Langmuir–Hinshelwood step MoF6* + B* → MoF5* + BF* on the (321) surface of Mo precovered with 16.2 B per nm², 1.11 nm² cell | RPBE//rev-vdW-DF2 (remark: the search may have missed a lower arrangement of the layer; the clean surface's value is doubtful; it binds differently on the clean surface) | transition-state destabilisation relative to the clean surface, both energies referenced to the gas (positive = less stable) 1.25 eV
reaction Ru(cymene)(tmm)* → Ru(cymene)* + tmm* on Ru(0001) precovered with 5.0 H per nm², 1.59 nm² cell, cymene: p-cymene, tmm: trimethylenemethane | rev-vdW-DF2 (remark: this method missed its lab check on clean surfaces' barriers; the search may have missed a lower arrangement of the layer; the clean surface's value is doubtful; DFT didn't follow the whole path; it binds differently on the clean surface) | transition-state destabilisation relative to the clean surface, both energies referenced to the gas (positive = less stable) -0.25 eV
reaction Rh(MeCp)(chd)* → Rh(MeCp)* + chd* on Rh(211) precovered with 11.2 H per nm², 1.78 nm² cell, chd: 1,3-cyclohexadiene | r2SCAN+rVV10//rev-vdW-DF2 (remark: the same calculation in rev-vdW-DF2 missed its lab check on clean surfaces' barriers; DFT didn't follow the whole path; an earlier saddle may be higher; the slab's lower magnetic state isn't used; the clean surface's value is doubtful; it binds differently on the clean surface) | transition-state destabilisation relative to the clean surface, both energies referenced to the gas (positive = less stable) 1.44 eV
reaction Ir(C2H4)2(Cp)* → Ir(C2H4)(Cp)* + C2H4* on Ir(111) precovered with 7.4 O per nm², 1.61 nm² cell | rev-vdW-DF2 (remark: this method missed its lab check on clean surfaces' barriers; the barrier may be far too high, as the path may not begin at the reactant's lowest pose; DFT didn't follow the whole path; the clean surface's value is doubtful) | transition-state destabilisation relative to the clean surface, both energies referenced to the gas (positive = less stable) -0.27 eV